| Formula | Symmetry | Case | measured | Functional | E_vac − E_VBM [eV] |
|---|---|---|---|---|---|
| wurtzite tin carbide (10-10) surface | - | 12.3 Å film, hydrogen-capped | - | PW91 | 4.4 |
| trigonal copper(I) iodide | P3m1 | freestanding sheet, 3 layers | CuI (F-43m): ionisation energy 6 eV (photoemission threshold) | LDA | 4.8 |
| Ga1 In1 N2 | - | thin film exposing the (11-20) face, about 8 Å thick (on the ordered crystal's own axes), with Sb for the outermost In | - | PBE0@PBE | 6.0 |
| wurtzite aluminum nitride (10-10) surface | - | 10.8 Å film | AlN (P63mc): ionisation energy 9.5 eV (air-exposed epitaxial film, unchanged after sputter and anneal, synchrotron ARUPS) | HSE06@PBE | 6.5 |
| monoclinic Al2 Ga3 In1 Sb6 (010) surface | Cm | 13.1 Å film | - | LAK | 4.8 |
| monoclinic S1 Se1 Sn2 | P2_1/m | freestanding sheet, 1 layer | - | LDA | 4.6 |
| Rh2O3(II)-type alumina (010) surface | - | 4.8 Å film | - | optB88-vdW | 6.6 |
| AlBN2 | - | (11-20) film, about 8 Å thick ({110} on the underlying cubic axes), with Sb for the outermost Al | - | PBE | 5.1 |